First-principles data

Crystal; Space group; Theory; Formation enthalpy [eV per atom]; experimental value
rhombohedral Mg2ReTcO6; R3; r2SCAN; -2.12; -
ottemannite (Sn2S3); Pnma; PBE; -0.41; formation enthalpy = -263.6 kJ/mol (orthorhombic, 298 K)
monoclinic LaMgBeH7; Cm; r2SCAN; -0.34; -
BaEuNb2O6; P4/mmm; r2SCAN; -3.08; -
orthorhombic ZrTiNi2Si2; Pmn21; PBE; -0.87; -
rhombohedral Nb9Cu; R-3m; r2SCAN; 0.07; -
Au4I3Cl; Pmm2; rev-vdW-DF2; -0.06; -
orthorhombic K2CdTe2; Ibam; PBE; -0.88; -